According to HSE06, N on O's site next to Zn on In's site in bixbyite In2O3 (Ia-3) (charge +3, spin 1/2, on the In site with 6 O at a mean 2.19 Å, about C1 symmetry, nucleus: In with 6 O at 2.11 to 2.29 Å, 3.1 Å from the atom with the most spin) (remark: the isotropic part lacks core polarization) has a principal ¹¹⁵In hyperfine coupling constant of smallest magnitude of 75.5 MHz, an A(¹¹⁵In) principal value (second largest in magnitude) of 75.9 MHz and a largest-magnitude principal value of the ¹¹⁵In hyperfine tensor of 93.5 MHz.